Computed values

At the r²SCAN+rVV10 level, cubic HfO2 (110) (distorted by relaxation) deposited on cubic Fe (110) (remark: an idealized interface; this method failed its lab check) shows a relaxed-ion inverse interface capacitance of -0.1 m²/F and a relaxed-ion EOT penalty of 0.0 angstrom.
According to r²SCAN+rVV10, orthorhombic LaScO3 (100) deposited on cubic Ir (100) (remark: an idealized interface; this method failed its lab check) has a relaxed-ion inverse interface capacitance of 0.2 m²/F and a relaxed-ion EOT penalty of 0.1 angstrom.
At the r²SCAN+rVV10 level, R-3m YOF(0001) on phosphorene (remark: an idealized interface; this method failed its lab check) shows a relaxed-ion inverse interface capacitance of 6.0 m²/F and a relaxed-ion EOT penalty of 2.1 angstrom.
At the r²SCAN+rVV10 level, cubic SrF2 (110) deposited on 1L MoSe2 (remark: an idealized interface; this method failed its lab check) shows a relaxed-ion inverse interface capacitance of 6.9 m²/F and a relaxed-ion EOT penalty of 2.4 angstrom.
At the r²SCAN+rVV10 level, monoclinic Al2O3 (100) deposited on rutile-type RuO2 (101) (remark: an idealized interface; this method failed its lab check) shows a relaxed-ion inverse interface capacitance of 1.1 m²/F and a relaxed-ion EOT penalty of 0.4 angstrom.
At the r²SCAN+rVV10 level, P21 HfZrO4(001) on Fm-3m NbN(100) (remark: an idealized interface; this method failed its lab check) shows a relaxed-ion inverse interface capacitance of -0.1 m²/F and a relaxed-ion EOT penalty of 0.0 angstrom.
According to r²SCAN+rVV10, orthorhombic Si2N2O (110) deposited on body-centered cubic W (100) (remark: an idealized interface; this method failed its lab check) has a relaxed-ion inverse interface capacitance of -1.6 m²/F and a relaxed-ion EOT penalty of -0.5 angstrom.
According to r²SCAN+rVV10, monoclinic Ta2O5 (100) deposited on face-centered cubic Rh (111) (remark: an idealized interface; this method failed its lab check) has a relaxed-ion inverse interface capacitance of -1.2 m²/F and a relaxed-ion EOT penalty of -0.4 angstrom.
According to r²SCAN+rVV10, monoclinic Al2O3 (100) deposited on body-centered cubic Nb (110) (remark: an idealized interface; this method failed its lab check) has a relaxed-ion inverse interface capacitance of -0.6 m²/F and a relaxed-ion EOT penalty of -0.2 angstrom.
At the r²SCAN+rVV10 level, tetragonal MgF2 (100) deposited on hexagonal WN (10-10), which rearranged (remark: an idealized interface; this method failed its lab check) shows a relaxed-ion inverse interface capacitance of -1.1 m²/F and a relaxed-ion EOT penalty of -0.4 angstrom.
According to r²SCAN+rVV10, tetragonal LaOF (101) deposited on body-centered cubic W (110) (remark: an idealized interface; this method failed its lab check) has a relaxed-ion inverse interface capacitance of -0.9 m²/F and a relaxed-ion EOT penalty of -0.3 angstrom.
At the r²SCAN+rVV10 level, Fm-3m MgO(100) on Im-3m Ta(100) (remark: an idealized interface; this method failed its lab check) shows a relaxed-ion inverse interface capacitance of -2.2 m²/F and a relaxed-ion EOT penalty of -0.8 angstrom.
According to r²SCAN+rVV10, trigonal La2O3 (0001) deposited on cubic VN (100) (remark: an idealized interface; this method failed its lab check) has a relaxed-ion inverse interface capacitance of 0.1 m²/F and a relaxed-ion EOT penalty of 0.0 angstrom.
At the r²SCAN+rVV10 level, P63/mmc BN(0001) on Fm-3m Au(111) (remark: an idealized interface; this method failed its lab check) shows a relaxed-ion inverse interface capacitance of 1.7 m²/F and a relaxed-ion EOT penalty of 0.6 angstrom.
At the r²SCAN+rVV10 level, Pnma SrZrO3(101) on Fm-3m Pd(100) (remark: it rests on a soft mode; an idealized interface; this method failed its lab check) shows a relaxed-ion inverse interface capacitance of -0.2 m²/F and a relaxed-ion EOT penalty of -0.1 angstrom.
At the r²SCAN+rVV10 level, P42/nmc ZrO2(001) on Im-3m Nb(100) (remark: an idealized interface; this method failed its lab check) shows a relaxed-ion inverse interface capacitance of -0.7 m²/F and a relaxed-ion EOT penalty of -0.2 angstrom.
At the r²SCAN+rVV10 level, P21/c La2Si2O7(001) on P63/mmc Ru(10-10) (remark: an idealized interface; this method failed its lab check) shows a relaxed-ion inverse interface capacitance of 1.9 m²/F and a relaxed-ion EOT penalty of 0.7 angstrom.
At the r²SCAN+rVV10 level, orthorhombic SrHfO3 (010) deposited on cubic VN (100) (remark: an idealized interface; this method failed its lab check) shows a relaxed-ion inverse interface capacitance of 0.1 m²/F and a relaxed-ion EOT penalty of 0.0 angstrom.
According to r²SCAN+rVV10, Pmc21 AlGaN2(010) on Im-3m W(100) (remark: an idealized interface; this method failed its lab check) has a relaxed-ion inverse interface capacitance of -0.5 m²/F and a relaxed-ion EOT penalty of -0.2 angstrom.
At the r²SCAN+rVV10 level, polar orthorhombic ZrO2 (210) deposited on tetragonal Mo2N (101), which rearranged (remark: an idealized interface; this method failed its lab check) shows a relaxed-ion inverse interface capacitance of -0.2 m²/F and a relaxed-ion EOT penalty of -0.1 angstrom.
According to r²SCAN+rVV10, P4/nmm LaOF(101) on P63/mmc Co(10-10) (remark: an idealized interface; this method failed its lab check) has a relaxed-ion inverse interface capacitance of -0.7 m²/F and a relaxed-ion EOT penalty of -0.3 angstrom.
At the r²SCAN+rVV10 level, zircon-type HfSiO4 (101) deposited on cubic Ir (100) (remark: an idealized interface; this method failed its lab check) shows a relaxed-ion inverse interface capacitance of 0.3 m²/F and a relaxed-ion EOT penalty of 0.1 angstrom.
According to r²SCAN+rVV10, hexagonal AlN (11-20) deposited on body-centered cubic Nb (100) (remark: an idealized interface; this method failed its lab check) has a relaxed-ion inverse interface capacitance of -1.1 m²/F and a relaxed-ion EOT penalty of -0.4 angstrom.
At the r²SCAN+rVV10 level, P-3m1 Mg(OH)2(0001) on Im-3m Mo(110) (remark: an idealized interface; this method failed its lab check) shows a relaxed-ion inverse interface capacitance of -15.3 m²/F and a relaxed-ion EOT penalty of -5.3 angstrom.
At the r²SCAN+rVV10 level, pyrochlore-type La2Zr2O7 (110) deposited on cubic RuAl (110) (remark: an idealized interface; this method failed its lab check) shows a relaxed-ion inverse interface capacitance of 1.9 m²/F and a relaxed-ion EOT penalty of 0.6 angstrom.
According to r²SCAN+rVV10, Pnma YScO3(110) on monolayer MoS2 (remark: an idealized interface; this method failed its lab check) has a relaxed-ion inverse interface capacitance of 5.2 m²/F and a relaxed-ion EOT penalty of 1.8 angstrom.
According to r²SCAN+rVV10, monoclinic HfZrO4 (001) deposited on cubic TaN (100) (remark: carriers leaked into the film; an idealized interface; this method failed its lab check) has a relaxed-ion inverse interface capacitance of -0.3 m²/F and a relaxed-ion EOT penalty of -0.1 angstrom.
At the r²SCAN+rVV10 level, trigonal Ca(OH)2 (0001) deposited on face-centered cubic Pt (111), which rearranged (remark: an idealized interface; this method failed its lab check) shows a relaxed-ion inverse interface capacitance of -6.2 m²/F and a relaxed-ion EOT penalty of -2.1 angstrom.
At the r²SCAN+rVV10 level, tetragonal TeO2 (101) deposited on body-centered cubic Nb (100) (remark: an idealized interface; this method failed its lab check) shows a relaxed-ion inverse interface capacitance of 1.2 m²/F and a relaxed-ion EOT penalty of 0.4 angstrom.
According to r²SCAN+rVV10, zircon-type ZrSiO4 (110) deposited on cubic TiN (100) (remark: an idealized interface; this method failed its lab check) has a relaxed-ion inverse interface capacitance of -0.4 m²/F and a relaxed-ion EOT penalty of -0.1 angstrom.
At the r²SCAN+rVV10 level, ferroelectric orthorhombic HfO2 (100) deposited on rock-salt NbN (100) (remark: an idealized interface; this method failed its lab check) shows a relaxed-ion inverse interface capacitance of 0.6 m²/F and a relaxed-ion EOT penalty of 0.2 angstrom.
According to r²SCAN+rVV10, I-42d SiO2(001) on Fm-3m Ni(100) (remark: an idealized interface; this method failed its lab check) has a relaxed-ion inverse interface capacitance of -2.5 m²/F and a relaxed-ion EOT penalty of -0.9 angstrom.